Calculated properties

We ran HSE06 on r2SCAN geometries on an O vacancy with one H 4.1 Å away (charge 0; as H on metal; the missing O was bonded to 2 In, 1 Ga and 1 Zn; the metals nearest to the vacant site are In at 1.9 Å, In at 2.1 Å, Zn at 2.2 Å, Ga at 3.3 Å and Ga at 3.4 Å) in amorphous-phase InGaZnO4 (remark: not checked against measurements; a learned potential made the glass; it may ionize in a larger cell; this form is never the stable one in HSE06) and found that its In, Ga and H hyperfine-induced ESR width (SD of the full spectrum about its centre) is 396.4 mT, its standard deviation of the full EPR spectrum due to In, Ga and H hyperfine splittings excluding the largest-contributing nucleus is 44.8 mT and its participation ratio (PR) of the spin density as a fraction of a roughly 170-atom cell is 0.038.